Calculated properties

Compound	Symmetry	Case	Functional	Result
SnAg2S2Se	Cmc2_1	-	HISS+SOC	computed band-gap energy 1.6 eV
Ag3CaSr	Cmcm	(010) surface plane, thickness t = 13.9 Å	r2SCAN	surface energy 0.6 J/m2
CsAsH2	Cm	(010) surface plane, thickness t = 5.9 Å	HSE06	computed minimum direct energy gap 2.498 eV
Co2Mn2SiGe	P-6m2	-	MACE-MPA-0 (machine-learned potential)	heat of formation -0.3 eV/atom